* Ti$_{6}$ON$_{2}$ [Pnnm]: r²SCAN calculated density 5.00 g/cm^3, energy relative to the most stable decomposition products 9 meV per atom, atomization energy per atom 6.13 eV per atom, DOS at the Fermi level 0.35 per eV per atom
* KBiO$_{2}$ [C2/c]: an optimally tuned hybrid (PBE-based) tuned fraction of short-range exact exchange 21.2 %, Wannier spread Ω of the orbital used for tuning 1.14 Å²